zircon-type ZrSiO₄, B_{Zr} center
functional: hybrid DFT (HSE06)
shortest B–O bond length, q = +3: 1.38 Å
B displacement from the ideal lattice site, charge state +3: 1.46 Å
shortest B–O bond length, q = +2: 1.37 Å
B displacement from the ideal lattice site, charge state +2: 1.49 Å
shortest B–O bond length, q = +1: 1.38 Å
B displacement from the ideal lattice site, charge state +1: 1.46 Å